Simulation summary

Mn2RhAuN (manganese rhodium gold nitride) (P4/mmm) by r²SCAN => mean imaginary dielectric constant ε₂ due to interband transitions at wavelengths of 800 to 2500 nm 23